Simulation summary

We ran rev-vdW-DF2 on an ordered monolayer of the carboxylic acid C12H22O2 (R-COOH → RCOO* + H*, R = undec-10-enyl, H* on a surface anion) on pristine (110) surface of rutile TiO2 (5.23 molecules per nm², 2 per cell) (remark: this kind of calculation missed its lab check; sensitive to the slab's thickness; not every molecule is bonded to the surface; protons moved, so the layer isn't quite the equation's product) and found that its z_max(molecules) − z_max(uncoated surface), excluding H atoms is 14.5 Å.
When a Zn atom (bonded to 4 O; 3.84 Å from the defect) at an O vacancy (charge 0; the missing O was bonded to 4 Zn; nearest metals Zn at 1.7 Å, Zn at 1.7 Å, Zn at 1.8 Å, Zn at 2.4 Å and Zn at 3.2 Å) in amorphous In-Zn-O with In:Zn = 1:5 is calculated with r²SCAN (remark: not checked against measurements; a learned potential made the glass; with the core hole its sign may differ), the initial-state contribution to the Zn 1s binding energy shift from the average over Zn atoms in the defect-free film is 0.19 eV and the Zn 1s binding energy shift in the initial-state approximation, relative to the same atom without the defect is 0.03 eV.
We ran HSE on V_O with added H near the a-HfO2/a-In3GaZn2O8 interface (0.1 Å into the amorphous HfO2 from interface 1) (remark: one site in one model; the defect moves or rebonds away from this site; a lower structure may be missing; the passivant doesn't stay bonded at the defect; includes a wider rearrangement of the stack; not checked against measurements) and found that its DFT reaction energy of passivation against H2 molecules, EF at mid-gap in amorphous In3GaZn2O8 (negative values exothermic) is -1.78 eV.
When Pt diffusion by exchange with a vacancy in tetragonal niobium trialuminide (I4/mmm, No. 139) (on Al's site, paired with a vacancy of Al) is calculated with r²SCAN (remark: this method missed its lab check), the Ea for diffusion at constant cv is 2.36 eV.
We ran RPBE//rev-vdW-DF2 on the reaction Mo(cyclo[C(CH2)CHCHCHCHCH])(PhMe)* → Mo(PhMe)* + cyclo[C(CH2)CHCHCHCHCH]* on Mo(110) precovered with 9.1 O per nm² (1.75 nm² cell) (remark: this method puts whole depositions too far uphill) and found that its energy change of the surface reaction, each species adsorbed on its own is -1.00 eV.
When wurtzite AlN with P on 8.33% of the anion sites (stress-free, Al48P4N44 cell, lowest unconstrained path found for polarization reversal in 48 formula units) is calculated with HSE06 on r²SCAN+rVV10 geometries, the calculated band gap Eg (at the transition state) is 4.11 eV.
When an added Ga atom in a-La2Si2O7 (charge +1, Fermi level at mid-gap, mean over cells' lowest sites) is calculated with r²SCAN+rVV10 on r²SCAN geometries (remark: not checked against measurements; a learned potential made the glass), the heat of solution relative to bulk Ga is 0.17 eV and the solution energy relative to a free Ga atom is -2.86 eV.
We ran rev-vdW-DF2 on the reaction Mo(NH2)(PF3)* → Mo(NH2)* + PF3* on Mo/N-terminated β-Mo2N(001) (remark: further bonds break past the saddle) and found that its dTS(Mo-P), breaking bond is 3.49 Å, its abs(ν_imag) at the TS, rigid slab is 33 1/cm, its net QTAIM charge on the adsorbate in the transition state is -0.95 e and its E_ZPE(TS) − E_ZPE(IS) is -0.02 eV.
We ran r²SCAN+rVV10 on the reaction O-H* + Ni(iPr-amd)2 → O-Ni(iPr-amd)* + HiPr-amd (first ligand exchange; iPr-amd = N,N'-diisopropylacetamidinato) on hydroxylated monoclinic HfO2(-111), with 2.3 terminal OH and 2.3 bridging OH per nm² (1.31 nm² cell) (remark: not checked against measurements; crowded by its periodic images) and found that its binding energy before reaction (negative if bound) is -1.99 eV.
We ran rev-vdW-DF2 on an ordered monolayer of the aminosilane C12H29NSi (O-H* + R-SiMe2(NMe2) → O-SiMe2R* + HNMe2, R = octyl) on hydroxylated rutile SnO2(110), with 4.7 terminal OH and 4.7 bridging OH per nm² (remark: not checked against measurements; sensitive to the slab's thickness; a small difference, which magnifies errors) and found that its differential reaction energy per molecule from 2.33 to 3.11 molecules/nm² (negative = favorable) is 0.8 eV.
When a Ga atom (neighbours O at 1.85, 1.92, 1.94 and 2.00 Å; H at 1.70 Å; nearest metal Ga at 2.90 Å; 1.7 Å from the defect) at interstitial H (charge -1; as H on metal; nearest metals Ga at 1.7 Å, Zn at 1.8 Å, Ga at 2.7 Å, Ga at 3.1 Å and In at 3.2 Å) in amorphous multicomponent oxide with In, Ga and Zn cations in a mole ratio of 2:3:1 is calculated with HSE06 on r²SCAN geometries (remark: such values missed their lab check; a learned potential made the glass; usually not the lowest form at this charge), the C_Q (e²qQ/h) of ⁷¹Ga is 10.7 MHz and the ηQ is 0.64.
We ran r²SCAN on hexagonal Ti2AlC (P63/mmc, No. 194) (MAX-phase structure, in tension along [0001], other stresses relaxed) and found that its lowest phonon frequency at 17.5% tensile strain (small-supercell wavevectors, translational modes excluded, negative if imaginary) is 1.73 THz.
When a Ga atom (bonded to 4 O; 3.05 Å from the defect) at two interstitial H from a split H2 (charge 0; as one H on metal and a hydroxyl; the metals nearest to either H are Ga at 1.6 Å, Ga at 2.4 Å, Ga at 2.5 Å, Zn at 2.8 Å and Ga at 3.0 Å) in amorphous Ga-Zn-O with Ga:Zn = 5:1 is calculated with LAK on r²SCAN geometries (remark: such values missed their lab check; a learned potential made the glass), the C_Q (e²qQ/h) of ⁷¹Ga is 13.7 MHz.
When the reaction N-Zr(NH2)(NMe2)2* + NH3 → N-Zr(NH2)2(NMe2)* + HNMe2 (co-reactant's ligand exchange; following N-H* + Zr(NMe2)4 → N-Zr(NMe2)3* + HNMe2 and then N-Zr(NMe2)3* + NH3 → N-Zr(NH2)(NMe2)2* + HNMe2; the grafted Zr is bonded to one NH and one NH2 of the surface) on β-Si3N4(0001) with 6.0 NH2 and 6.0 NH per nm² (1.50 nm² cell) is calculated with transition-state theory on RPBE//r²SCAN+rVV10 (remark: r2SCAN+rVV10 missed its lab check on barriers), the common logarithm of the rate coefficient in s⁻¹ for reaction from the adsorbed state at T = 300 °C is 7.3.
We ran r²SCAN on trigonal silica (P3121, No. 152) (α-quartz structure, in tension along [2-1-10], other stresses relaxed) (remark: not checked against measurements; very rough; only a few wavevectors were tested) and found that its Cauchy stress at the first lattice instability (soft-phonon type) is 34.6 GPa and its engineering strain at which the crystal first becomes unstable in tension is 25.5 %.
We ran r²SCAN+rVV10 on r²SCAN geometries on rhodium interstitial in amorphous SiBCN with 8% hydrogen (charge 0, mean over cells) (remark: not checked against measurements; the glass is a bond-switching model; the guest binds to a flaw of the glass in some cells; charge or spin leaves the guest in some cells; may be too low, as a lower state was found) and found that its Em (10 Å, from lowest-energy site) is 2.76 eV.
When the reaction Ta(NH3)Cp2* → Ta(NH3)(Cp)* + (Cp)* on N-terminated ε-TaN(10-11) is calculated with rev-vdW-DF2 (remark: this method puts whole depositions too far uphill), the energy change of the surface reaction, each species adsorbed on its own is -0.79 eV.
We ran r²SCAN-D4//ωB97X-D3(BJ) on the gas-phase ion-pair formation e⁻ + NiCl2(tmeda) → NiCl2⁻ + tmeda⁺ + e⁻ (tmeda: tetramethylethylenediamine) (remark: not checked against measurements) and found that its thermochemical threshold at 0 K is 6.28 eV.
When Co_i in diamond-cubic germanium (Fd-3m, No. 227) (at the measured lattice, charge +1, spin 1, about Td symmetry, nucleus: Ge with 4 Ge at 2.44 to 2.45 Å, 4.98 Å from the atom with the most spin, mean of 4 alike) is calculated with r²SCAN on HSE06 geometries, the net unpaired spin inside the atomic Voronoi polyhedron is -0.002 electrons.
We ran HSE on the Ca_Al-Si_Al complex in w-aluminum nitride (charge +1, spin 1/2, about C1 symmetry, nucleus: Si with 4 N at 1.72 to 1.79 Å, part of the defect, 5.26 Å from the atom with the most spin) and found that its net unpaired spin inside the atomic Voronoi polyhedron is 0.000 electrons.
When As_i in tetragonal ordered Mg0.5Zn0.5Se (P-4m2, No. 115) (an ordered alloy) is calculated with r²SCAN+rVV10, the QTAIM charge of the As atom with the defect in the +1 charge state is 0.02 e, the QTAIM charge of the As atom with the defect in the 0 charge state is -0.45 e and the QTAIM charge of the As atom with the defect in the -1 charge state is -0.94 e.
We ran binary-encounter-Bethe (BEB) theory on G0W0 levels//ωB97X-D3(BJ) on gaseous ReO2H (name: hydridodioxorhenium) (remark: not checked against measurements; a ground state's spin is unsure) and found that its total cross section for ionization by electron impact at 12 eV is 0.125 Å², its total cross section for ionization by electron impact at 15 eV is 0.842 Å², its total cross section for ionization by electron impact at 20 eV is 2.72 Å², its total cross section for ionization by electron impact at 30 eV is 5.27 Å², its total cross section for ionization by electron impact at 50 eV is 7.51 Å² and its total cross section for ionization by electron impact at 70 eV is 8.18 Å².
When the aqueous cleavage of the Si-Ge bond of SiH3-GeH3 (a cluster model of SiGe) by HF2⁻ with NH4⁺ (3 further explicit waters, etchant at 1 mol/L, its parts already together, associative path) is calculated with LC-ωPBE-D3(BJ)/SMD//B3LYP-D4 (remark: this method missed its lab check), the Gibbs free energy of the reactant complex relative to the separated reactants at 25 °C is 26.9 kJ mol⁻¹, the relative Gibbs free energy of TS1 (Si-F bond forming and 2 H transfers, 25 °C, separated reactants set to zero) is 73.5 kJ mol⁻¹, the G(first intermediate, adduct) − G(separated reactants) at 25 °C is 67.4 kJ mol⁻¹, the ΔG of the second intermediate vs. separated reactants (bond broken, new group bound to the center, 25 °C) is 96.0 kJ mol⁻¹, the TS3 free energy referenced to the free reactants (H transfer, 25 °C) is 90.8 kJ mol⁻¹ and the free energy of the product complex with respect to the isolated reactants at 25 °C is -52.2 kJ mol⁻¹.
When gaseous Sb(NHMe)3 (name: tris(methylamido)antimony) is calculated with binary-encounter-Bethe (BEB) theory on G0W0 levels//ωB97X-D3(BJ) (remark: not checked against measurements), the total cross section for ionization by electron impact at 70 eV is 22.4 Å², the total cross section for ionization by electron impact at 100 eV is 21.6 Å², the total cross section for ionization by electron impact at 200 eV is 16.8 Å², the total cross section for ionization by electron impact at 500 eV is 9.75 Å² and the total cross section for ionization by electron impact at 1000 eV is 5.87 Å².